Computed values

DFT (PBE) gives the (100) surface of BiSbTe3 (space group Immm) (6.8 Å film) (remark: doubtful) a mean density of states in a window of roughly ±0.2 eV centred on E_F of 0.388 states/eV per atom.